First-principles data

MnAl3 in I4/mmm, tetragonal, ISPIN = 1 | r2SCAN | density ρ: 4.16 g/cm3 | cohesive energy: 3.52 eV/atom | D(EF): 1.255 per eV per atom [experiment: MnAl3 (phase not stated): density 3.896 g/cm³ (X-ray)]
Ti2ZnGa in P4/mmm, tetragonal | r2SCAN | volume: 15.5 Å³/atom